| Crystal | Symmetry | Theory | Volume [Å³ per atom] |
|---|---|---|---|
| CuMn3O16P4 | Pm, no. 6 | PBE+U | 13 |
| Mg3ZnO4 | P4/mmm | SevenNet-l3i5+D3(BJ) (machine-learned potential) | 9 |